Calculated properties

## reaction of ZnCl2 with H2O2 to form Zn(OOH)Cl and HCl in the gas phase
ωB97X-D3(BJ) results
d(Zn–O) of the new bond in the first product: 1.80 Å
Mayer bond order of the new Zn-O bond in the first product: 0.96
Zn Hirshfeld charge (first product): 0.61 e
length of the newly formed H–Cl bond in the second product: 1.28 Å
Mayer bond order of the second product's new hydrogen–chlorine bond: 0.99

## pair of neutral Br and Sb atoms in vacuum, collision treated classically, repulsive wall only, lowest state found, as a function of relative translational energy
scalar-relativistic PBE0 results
remark: not checked against measurements
momentum-transfer cross section at 100 eV: 5.11 Å²
momentum-transfer cross section at 300 eV: 3.18 Å²
momentum-transfer cross section at 1000 eV: 1.77 Å²
momentum-transfer cross section at 3000 eV: 0.923 Å²

## AlH(CH3)I* dissociation into AlHI* and CH3* on the Al/Sc-terminated Al3Sc(111) surface
harmonic transition-state theory on optB88-vdW//rev-vdW-DF2 results
remark: the same calculation in rev-vdW-DF2 missed its lab check on barriers
lg(k_fwd/s⁻¹) at 200 °C: 3.6
lg(k_fwd/s⁻¹) at 300 °C: 5.1
lg(k_fwd/s⁻¹) at 400 °C: 6.2
common logarithm of the rate constant of the back reaction in s⁻¹ per site, at 300 °C and unit coverages: 7.7
log10 γ at 300 °C, γ = reaction probability per gas-surface collision: 0.0

## gas-phase reaction Mo(C6H6)(CO)3 → Mo(C6H6)(CO)2 + CO
rev-vdW-DF2//PBE0-D3(BJ) results
remark: the same calculation in ωB97M-V missed its lab check
enthalpy change for the reaction at 298 K: 235.2 kJ mol⁻¹

## reaction Ru(MeCp)* + O* → Ru(cyclo[C(CH2)CHCHCHCH])* + OH* on Ru(0001)
optB88-vdW//rev-vdW-DF2 results
remark: the same calculation in rev-vdW-DF2 missed its lab check; no saddle was found on the path
proposed-path barrier height with the reactants adsorbed far apart as the zero of energy: 1.53 eV

## amorphous indium zinc oxide with an atomic In:Zn ratio of 1:3, O atom (bonded to 4 Zn; 3.99 Å from the defect) at an O vacancy holding two H (charge 0; as two H on metals; the missing O was bonded to 1 In and 3 Zn; nearest metals Zn at 2.1 Å, Zn at 2.1 Å, Zn at 2.3 Å, In at 2.3 Å and Zn at 3.2 Å)
HSE06 on r2SCAN geometries results
remark: such values missed their lab check; a learned potential made the glass
¹⁷O quadrupole coupling constant (C_Q): 3.99 MHz

## interstitial N at the metastable form of the coincidence interface of RuAl(110) with O-terminated α-quartz SiO2(0001), A = 1.26 nm² per solute, coincidence lattice of 10:6 surface meshes, azimuthal rotation 0°, SiO2 strained by 1.1% and -1%
PBEsol results
remark: not checked against measurements; an idealized interface, with no sites tried inside the SiO2; the partner has distorted; the clean interface may be only metastable; the interface was relaxed in a higher electronic state
ΔE_seg for the preferred segregation site, vs an interstitial site in bulk RuAl (<0 = bound): -1.71 eV

## Zn/Mo co-substituted ZrO2 (monoclinic, P21/c) with cation fractions of 3.12% and 3.12%, respectively, no applied stress, one SQS realization with cell contents Zr30ZnMoO64
r2SCAN+rVV10 results
effective coordination number of O: 3.4
average length of bonds to O: 2.130 Å

## NiSi (Pnma, No. 62), [010](101) slip, 1.36 Å gap between the atomic planes sheared past each other, unit cell with b < a < c
r²SCAN results
modulus of the Burgers vector for this slip: 3.345 Å

## Ir (Fm-3m, No. 225), substitutional Ru atom (RuIr)
RPBE on r2SCAN geometries results
remark: not checked against measurements
E_sol(Ru) vs. bulk Ru: -0.17 eV

## (2×1)-reconstructed Si(100) surface with each dimer atom capped by a single H, band of the antisymmetric C-H stretch of CH2 bonded to C and N (one mode per cell) at the reacting site after the step Si-H* + Hf(NEtMe)4 → Si-Hf(NEtMe)3* + HNEtMe, in-plane cell area of 1.2 nm²
r2SCAN+rVV10 results
remark: the product may have lower forms
average length of the stretching bonds: 1.105 Å
interatomic force constant along the bond axis, from the Cartesian Hessian: 26.6 eV/Å²

## clean Co(0001), reaction Hf(NMe2)4 → C8H23HfN4* + H* (by C-H scission; Hf(NMe2)4 = tetrakis(dimethylamido)hafnium) at a full inhibitor layer of aniline (bound by aniline → C6H6N* + ½ H2; 2.0 per nm²), lateral cell area 1.47 nm², under 10 Pa of gas
transition-state theory on optB88-vdW//r2SCAN+rVV10 results
remark: not checked against measurements; an unconfirmed saddle; the inhibitors move aside, over an unknown barrier; with estimated vibrations
activation energy for reaction out of the adsorbed state from the Arrhenius equation at 250 °C: 0.66 eV
lg(k/s⁻¹) for the reaction starting from the adsorbed state, 250 °C: 3.6
decadic logarithm of the reverse reaction rate constant, k in s⁻¹, at 250 °C: 11.7
base-10 logarithm of the reactive sticking coefficient, 250 °C: -4.2

## amorphous Ga-Zn oxide (Ga:Zn = 1:2), Zn atom (bonded to 4 O; 2.59 Å from the defect) at an O vacancy (charge 0; the missing O was bonded to 2 Ga and 2 Zn; nearest metals Ga at 1.6 Å, Ga at 1.7 Å, Zn at 2.6 Å, Zn at 2.8 Å and Zn at 3.3 Å)
LAK on r2SCAN geometries results
remark: such values missed their lab check; a learned potential made the glass; includes a lasting rearrangement of the glass
zinc-67 quadrupolar coupling C_Q: 28.1 MHz

## antipolar Pbca phase of HfO2 with 6.25% of the cations replaced by Al, another 3.12% by Ce and 1.56% of the O atoms removed for charge compensation, no applied stress, one SQS realization with cell contents Hf29Al2CeO63
r2SCAN+rVV10 results
Bader charge of Al (average): 2.60 e
Bader charge of Hf (average): 2.72 e
Bader charge of Ce (average): 2.39 e
Bader charge of O (average): -1.37 e

## Cu at the Σ5 (310)[001] symmetric tilt grain boundary in fcc Rh, substituting on the most compressed Rh site, one solute atom per 0.91 nm²
r²SCAN results
remark: this method missed its lab check
solute segregation energy, referenced to a substitutional site in bulk Rh (negative values favour segregation): 0.04 eV

## system of one Ne atom and an unsupported 1H-MoS2 monolayer with one vacant S site in its upper face
HSE06-D3(BJ) on r2SCAN+rVV10 geometries results
remark: r2SCAN+rVV10 missed its lab check on the few such cases measured; partly strain, at r2SCAN+rVV10's lattice constant
energy of the penetration transition state with respect to the free gas: 8.30 eV
barrier to pass through the sheet from its physisorption well on the upper side: 8.36 eV

## amorphous 4:2:3 indium-gallium-zinc oxide, O atom (bonded to 4 In at 2.08 to 2.24 Å), pristine, quenched model 5
r2SCAN with semicore states results
remark: such values missed their lab check; a learned potential made the glass
¹⁷O quadrupole coupling constant (C_Q): 2.03 MHz

## HfSiO4 (I4_1/amd, No. 141), O vacancy (VO), ground-state configuration in each charge state
HSE06 results
remark: not checked against measurements
relaxation volume ΔV_rel of the 0 charge state: -3.3 Å3
rate of change of formation energy with (001) in-plane biaxial tensile strain at charge 0: 47 meV/%
rate of change of the formation energy with uniaxial-stress tensile strain along [100], q = 0, lowest value over orientations: 17 meV/%
dE_f/dε for uniaxial stress ∥ [100] (ε > 0 in tension, q = 0, max. over orientations): 28 meV/%

## initially bare amorphous InGaZnO4, after adsorbing 12.0 HF per nm², 1.16 nm² cell
r2SCAN+rVV10 results
remark: a rebuilt layer, which a real surface needn't reach; from a provisional projection; one patch of a glass that a learned potential made
pre-modification mean ICOHP of the back bonds to O that survive, at surface Ga that becomes bonded to 2 added F: -5.99 eV
post-modification mean ICOHP of surviving back bonds to O at surface Ga bonded to 2 added F: -5.44 eV

## otherwise clean Si(001)-(2×1) with one subsurface Ge atom directly below the reaction site, reaction SiH2Cl* → SiH2* + Cl* (decomposition of an adsorbed fragment; the group's Cl moves to a surface Si atom that is three or more bonds from its site, and its Si atom bonds to a surface Si atom that is two bonds from its site) at the two atoms of one dimer (Si-SiH2Cl and Si-Cl), A = 2.36 nm² per surface cell
r2SCAN+rVV10 results
remark: a state with two lone dangling bonds may have a lower, spin-polarized form
new Cl-Si bond length in the product: 2.08 Å
d(Si-Si) of the new bond, product: 2.40 Å

## 5-layer stack of WSe2 in AbA BcB CaC BcB CaC stacking, stacking written from the bottom layer up, anion sites capitalized
optB86b-vdW results
remark: not checked against measurements
difference in mean electrostatic potential at the atomic sites (layer 2 minus layer 1, counted from the bottom): -41.1 mV
difference in mean electrostatic potential at the atomic sites (layer 3 minus layer 2, counted from the bottom): -49.1 mV
difference in mean electrostatic potential at the atomic sites (layer 4 minus layer 3, counted from the bottom): 47.5 mV
difference in mean electrostatic potential at the atomic sites (layer 5 minus layer 4, counted from the bottom): -57.2 mV

## TiAl3-type Ni3Ta
HSE06 results
remark: not checked against measurements
ballistic-limit conductance per cross-sectional area, current crossing the (001) plane: 0.459 ×10¹⁵ S/m²
ballistic-limit conductance per cross-sectional area, current crossing the (100) plane: 0.579 ×10¹⁵ S/m²
ballistic-limit conductance per cross-sectional area, current crossing the (110) plane: 0.627 ×10¹⁵ S/m²
ballistic-limit conductance per cross-sectional area, current crossing the (101) plane: 0.557 ×10¹⁵ S/m²
ballistic-limit conductance per cross-sectional area, current crossing the (111) plane: 0.609 ×10¹⁵ S/m²
mean ballistic G/A, averaged over all planes: 0.559 ×10¹⁵ S/m²

## 3-layer stack of BN in Ab Ca Ab stacking, stacking written from the bottom layer up, anion sites capitalized
rev-vdW-DF2 results
remark: not checked against measurements
lattice constant (fixed at the monolayer value): 2.509 Å
per-interface interlayer cohesive energy: 20.84 meV/Å²
electrostatic potential offset between vacuum plateaus (top minus bottom): 0.0 mV
out-of-plane 2D polarisation (positive upwards): 0.000 pC/m

## gaseous P(tBu)Cl2⁻, doublet, anion of: (tert-butyl)dichlorophosphine
ωB97X-D3(BJ) results
Hirshfeld Nα − Nβ for each Cl atom: 0.12

## wurtzite AlN alloyed with Ca and Ti at 16.7% and 16.7% of the cation sites, respectively, no applied stress, one SQS realization with cell contents Al32Ca8Ti8N48
r²SCAN results
remark: the same calculation in r2SCAN+rVV10 missed its lab check
ε∞,⊥: 5.14
high-frequency dielectric constant parallel to the c axis: 5.33

## 4-layer stack of InSe in AbbA BaaB AbbA BaaB stacking, stacking written from the bottom layer up, anion sites capitalized
HSE06 on r2SCAN+rVV10 geometries results
remark: not checked against measurements
difference in mean electrostatic potential at the atomic sites (layer 2 minus layer 1, counted from the bottom): 12.6 mV
difference in mean electrostatic potential at the atomic sites (layer 3 minus layer 2, counted from the bottom): 0.0 mV
difference in mean electrostatic potential at the atomic sites (layer 4 minus layer 3, counted from the bottom): -12.6 mV

## amorphous In2O3, O atom (bonded to 4 In; 3.02 Å from the defect) at an O vacancy holding one H (charge +1; as H on metal; the missing O was bonded to 3 In; nearest metals In at 1.9 Å, In at 2.0 Å, In at 2.9 Å, In at 3.6 Å and In at 3.7 Å)
r²SCAN results
remark: such values missed their lab check; a learned potential made the glass
¹⁷O quadrupole coupling constant (C_Q): 2.90 MHz
EFG tensor asymmetry: 0.32

## amorphous Al2O3 with 7.2 OH per nm², F atom (bonded to Al of the surface) of reacted MoF6 (split into F5MoO (with O from the slab, with no bond to the surface) and F (on Al)), coverage 0.90 per nm²
HSE06 ΔSCF on r2SCAN+rVV10 geometries results
remark: its lab check passed, but had no case like this; one small patch, and a learned potential made the glass; the surface is metastable, as it has a lower form; includes a rearrangement of the slab; other products may be lower
F 1s binding energy (referenced to the vacuum level of the adsorbate-free surface, calibrated to one measured line): 689.63 eV

## bond scission in Mo(NH)(OH)* to give Mo(NH)* and OH* on a β-Mo2N(001) slab terminated by Mo and N atoms
optB88-vdW//rev-vdW-DF2 results
remark: the same calculation in rev-vdW-DF2 missed its lab check; the program warned about an electronic state
activation energy from the adsorbed reactant: 1.48 eV

## clean m-ZrO2(-111), surface O atom (bonded to 2 Zr, and to Hf of the adsorbate; level with the adsorbate-free surface's top heavy atom) beside the adsorbed product of the step Hf(NEtMe)4 → Hf(NEtMe)3* + NEtMe*, adsorbate coverage of 0.75 per nm²
r2SCAN ΔSCF on r2SCAN+rVV10 geometries results
remark: its lab check passed, but had no case like this; the product may have lower forms
O 1s binding energy (referenced to the vacuum level of the adsorbate-free surface, calibrated to one measured line): 534.82 eV
oxygen 1s core-electron binding energy shift (ΔCEBE) from the same level in the substrate: -0.33 eV
initial-state part of BE(O 1s) − BE(substrate O 1s): -0.45 eV
final-state (screening) contribution to the O 1s binding energy shift from the substrate line: 0.12 eV

## Hf0.5Zr0.5O2 (polar orthorhombic Pca2₁) doped with Sc on 6.25% of the cation sublattice and charge-balanced by vacancies on 1.56% of O sites, at zero stress, single quasirandom Hf15Zr15Sc2O63 supercell without domain walls, tensor axes: 1 long axis, 3 along P (P = 0 in fluorite)
LDA results
remark: not checked against measurements
d33 piezoelectric coefficient: -2.6 pm/V
d31 piezoelectric coefficient: -0.5 pm/V
d32 piezoelectric coefficient: -2.4 pm/V
d15 piezoelectric coefficient: -1.4 pm/V
d24 piezoelectric coefficient: 8.8 pm/V
piezoelectric strain coefficient d33,f of a laterally clamped film, along c: -3.65 pm/V

## gaseous InBr3(SMe2), name: tribromo(dimethyl sulfide)indium
binary-encounter-Bethe (BEB) theory on Hartree-Fock orbitals with an ωB97M-V threshold results
remark: not checked against measurements
σ_ion (total, electron impact, 12 eV): 1.32 Å²
σ_ion (total, electron impact, 15 eV): 4.90 Å²
σ_ion (total, electron impact, 20 eV): 10.7 Å²
σ_ion (total, electron impact, 30 eV): 18.0 Å²
σ_ion (total, electron impact, 50 eV): 23.5 Å²
σ_ion (total, electron impact, 70 eV): 24.3 Å²